C1 Si10 Sn1 in Pm, P_Si center (site 10 of 10), site fraction 1/40 | GAM (remark: doubtful: it includes the strain energy of another functional's geometry) | substitution energy 0.1 eV